First-principles data

| Formula | Symmetry | Functional | Result |
|---|---|---|---|
| KPbHS2 | Cm | r²SCAN+rVV10 | ΔEf -0.79 eV/atom |
| Cs2HgS | P3m1, #156 | r²SCAN+rVV10 | magnetic moment per atom 0.00 μB per atom |
| wurtzite MgTe | - | at 0 K, r²SCAN+rVV10 | largest linear electro-optic coefficient at constant strain 0.65 pm/V; clamped Pockels figure of merit n³r maximised over direction 7.3 pm/V; highest ratio of constant-strain n³r to relative permittivity along the field 0.97 pm/V |
| RaAg2GeSe4 | I222 | HSE06 | computed band-gap energy 1.10 eV |
| NbNTeO7 | C2 | r²SCAN+D4 | ΔEf -1.31 eV/atom |
| InGeBr3 | R3c, #161 | HSE06 | computed band-gap energy 1.67 eV |
| AsTeI | Pc | r²SCAN+rVV10 | mass density 5.47 g cm⁻³; decomposition energy (negative if stable) 37 meV atom⁻¹; E_coh 2.43 eV/atom |
| Ir6GeP2 | P-3m1, #164 | r2SCAN | mean atomic volume 14.7 Å^3/atom |